Simulation summary

Calculations on Mg4SrO5 (No. 12) with PBEsol yield a static εr of 13.7.
With r²SCAN, we obtain for KRbP2F8 (No. 5) (on the lattice of RbKAs2F8) a static εr of 9.1.
Calculations on Sr2CdSe2F2 (P-4m2) with r²SCAN yield a static εr of 11.0.
With PBEsol, we obtain for AuScO2 (No. 166) a static εr of 15.0.
Calculations on Al2Ga2InAs5 (No. 8) with PBEsol (remark: doubtful) yield a static εr of 14.4.
Calculations on magnesium orthogermanate (Mg2GeO4) (No. 227) (+2% biaxial strain in the (001) plane) with PBEsol yield a static εr of 9.1.
Calculations on LiZn2ScO4 (I-42m) with r²SCAN yield a static εr of 8.0.
Calculations on Sc4Se3STe2 (C2) with PBEsol (remark: doubtful) yield a static εr of 23.9.
With PBEsol, we obtain for lutetium(III) selenide (Lu2Se3) (No. 167) a static εr of 17.9.
Calculations on Mg5S4Te (I-4m2) with SG4 yield a static εr of 7.2.
With r²SCAN, we obtain for Tl2Lu2SSe3 (No. 156) a static εr of 22.6.
Calculations on GaCu2BS4 (No. 82) with PBEsol yield a static εr of 10.4.
Calculations on Mg4SeTe3 (No. 160) (-2.4% biaxial strain in the (0001) plane, other dimensions held) with r²SCAN yield a static εr of 7.0.
With r²SCAN, we obtain for AlInRb2S4 (No. 10) a static εr of 12.3.
Experimentally, unstrained Ba(La0.5Ta0.5)O3 (alloy) has a static permittivity of 37 (ceramic, microwave frequency). With r²SCAN, we obtain for Ba2LaTaO6 (C2/m) (-1% biaxial strain in the (001) plane) a static εr of 34.9.
Calculations on AgRb3Cs2O2Te (No. 25) with r2SCAN+D4 yield a static εr of 8.1.